First-principles data

We ran transition-state theory on rev-vdW-DF2//r²SCAN+rVV10 on the reaction O-H* + HfCp(NMe2)3 → O-Hf(C5H5)(NMe2)2* + HNMe2 (HfCp(NMe2)3 = (cyclopentadienyl)tris(dimethylamido)hafnium) at a full inhibitor layer of trimethoxy(phenyl)silane (bound by SiPh(OMe)3 + H* → SiC8H11O2* + CH4O; 2.5 per nm²), less one molecule per cell, on a-HfO₂ (6.7 OH/nm²) (1.19 nm² cell, gas at 10 Pa) (remark: not checked against measurements; a surface atom is drawn up, over an unknown barrier; an unconfirmed saddle; one patch of a glass that a learned potential made; the reference layer relaxed to a lower form; the top may be a constrained point on the way into the layer; with estimated vibrations) and found that its Arrhenius activation energy of the reaction from the adsorbed state (250 °C) is 1.40 eV, its log10 of the rate constant of the reaction from the adsorbed state in s⁻¹ (250 °C) is -2.8, its log10 of the reverse rate constant in s⁻¹ (250 °C) is 8.6 and its log10 of the reaction probability per collision (250 °C) is -13.9.